Compound	Space group	Case	Method	Remark	⁹¹Zr hyperfine interaction tensor eigenvalue closest to zero [MHz]	Intermediate-magnitude principal value of the ⁹¹Zr hyperfine tensor [MHz]	Largest-magnitude principal value of the ⁹¹Zr hyperfine tensor [MHz]
monoclinic ZrO2	P21/c, monoclinic	complex formed by N substituting for O and N substituting for O (NO–NO), charge +2, spin 1, on the O site with 3 Zr at a mean 2.09 Å and the O site with 3 Zr at a mean 2.09 Å, about C1 symmetry, nucleus: Zr with 5 O at 2.03 to 2.17 Å and 2 N at 2.23 to 2.38 Å, 2.23 Å from the atom with the most spin	hybrid DFT (HSE06)	the ground state is unsure; the isotropic part is numerically unsure by about 3 MHz; the isotropic part lacks core polarization	4.06	18.7	19.9
quartz (SiO2)	P3221, trigonal	complex formed by S substituting for O and Zr substituting for Si (SO–ZrSi), charge -1, spin 1/2, about C1 symmetry, nucleus: Zr with 3 O at 1.97 to 2.00 Å and 1 S at 2.47 Å, part of the defect and with the most spin	hybrid DFT (HSE06)	hardly checked against measurements for such a metal; much of the isotropic part may be the PAW potential's error; the isotropic part is numerically unsure by about 3 MHz; the orbital term is left out, and may be large; the isotropic part lacks core polarization	-164	-184	-209
zircon-type ZrSiO4	-	complex formed by a vacant O site and H at an interstitial site (Va_O–H_i), charge -2, spin 1/2, about C1 symmetry, nucleus: Zr with 1 H at 1.87 Å and 6 O at 2.23 to 2.66 Å, with the most spin	hybrid DFT (HSE06)	hardly checked against measurements for such a metal; much of the isotropic part may be the PAW potential's error; the isotropic part is numerically unsure by about 3 MHz; the orbital term is left out, and may be large; the isotropic part lacks core polarization	45.3	60.6	90.9
ZrHfO4	Pc, monoclinic	complex formed by C substituting for O and F substituting for O (CO–FO), polar orthorhombic phase, Hf and Zr in alternate (001) planes, charge 0, spin 1/2, on the O site with 1 Hf and 2 Zr at a mean 2.11 Å and the O site with 2 Hf and 2 Zr at a mean 2.19 Å, about C1 symmetry, nucleus: Zr with 6 O at 2.04 to 2.32 Å and 1 C at 2.22 Å, 2.22 Å from the atom with the most spin	hybrid DFT (HSE06)	this charge is never the stable one; the isotropic part is numerically unsure by about 3 MHz; the isotropic part lacks core polarization	-26.6	-31.0	-52.3